Simulation summary

compound	case	theory	remark	initial-state Zn 1s binding-energy shift (relative to its element's mean in the defect-free film) [eV]	initial-state Zn 1s binding-energy shift (relative to the same atom without the defect) [eV]
a-Ga-Zn-O (cation ratio Ga:Zn = 1:5)	Zn atom (bonded to 4 O; 3.91 Å from the defect) at an O vacancy holding two H (charge +2; as one H on metal and a hydroxyl; the missing O was bonded to 4 Zn; nearest metals Zn at 1.9 Å, Zn at 1.9 Å, Zn at 2.3 Å, Zn at 2.9 Å and Zn at 3.1 Å)	r²SCAN	not checked against measurements; a learned potential made the glass; without the cell's charged background, about 0.2 eV higher per unit of positive charge; with the core hole its sign may differ	0.17	0.50